DFT results

We ran DFT-PBEsol on nickel at a Σ3 (112)[1-10] symmetrical tilt grain boundary in face-centered cubic aluminum (solute coverage 1.28 atoms/nm²) (remark: the same calculation in r2SCAN missed its lab check) and found that its solute segregation energy from its most stable site in bulk Al to the most favourable segregation site (negative for exothermic segregation) is -0.67 eV.

When Si diffusion along the coincidence interface of Al(111) with Ti-terminated TiN(111) (matched at 13:12 surface cells, rotated by 16.1°, TiN strained by -1.7% and -1.7%) is calculated with DFT-PBEsol (remark: the same calculation in r2SCAN missed its lab check; an idealized interface), the E_segr vs the solute in its ground-state site in bulk Al (<0 = bound) is -0.50 eV.